First-principles data

| crystal | space group | system | theory | remark | result |
|---|---|---|---|---|---|
| Hf2LiTi | P4/mmm | - | PBEsol | - | volume 19 Å³ per atom |
| RbKAgAs | P21/m | - | DD-PBE0 | - | computed band gap 2.0 eV |
| S4Se2V2Zr | P-3m1 | -2.25% biaxial strain in the (0001) plane | HISS | - | magnetic moment 0.2 μB per atom |
| GaO6Sc3 | P-3m1 | on the lattice of Sc3InO6 | r2SCAN | - | computed band gap 2.6 eV |
| RbFeIrAs2 | I-4m2 | - | PBEsol | - | largest spin moment on one atom 0.445 μB |
| tetragonal scheelite BiVO4 | I41/a | - | vdW-DF2 | - | computed band gap 2.2 eV |
| orthorhombic caesium tin bromide | Pnma | - | AM05 | - | formation energy -1.3 eV per atom |
| Al5CoY | P4/mmm | +3% uniaxial strain along [100] | OFR2 | - | density of states within about 0.2 eV of the Fermi level 0.279 states/eV per atom; energy relative to the unstrained cell 8.456 meV/atom; uniaxial stress, positive in tension 5.638 GPa |
| BeCdSe2 | Pmc21 | - | HSE06 | - | computed smallest direct gap 2.506 eV; hole mass (harmonic mean over directions) 0.432 m_e |
| Al5P3Sb2 | R3m | -1.5% biaxial strain in the (10-10) plane | r2SCAN | - | volume 23 Å³ per atom |
| Al3BaPd2 | P6/mmm | - | PBEsol | doubtful | Drude plasma energy (in the basal plane) 4.955 eV |
| PtSi4C4Sn | P3m1 | - | PBEsol | - | formation energy 0.0 eV per atom |